Calculated properties

When a freestanding Hf<sub>0.5</sub>Zr<sub>0.5</sub>O<sub>2</sub> membrane with (100) faces and 6 cation layers, derived from the antipolar orthorhombic Pbca polymorph (cations ordered in alternating Hf and Zr planes, 2 HCl added to each face of the 27 Å² surface cell, Miller indices for a 10.0 × 5.2 × 5.1 Å cell) is calculated with r2SCAN+rVV10 (remark: not checked against measurements), the change from the bulk in the spacing between cation layers 1 and 2 (counted from the surface, mean of both faces) is -0.5 %, the change from the bulk in the spacing between cation layers 2 and 3 (counted from the surface, mean of both faces) is -0.1 % and the change from the bulk in the spacing between cation layers 3 and 4 (counted from the surface, mean of both faces) is 0.0 %.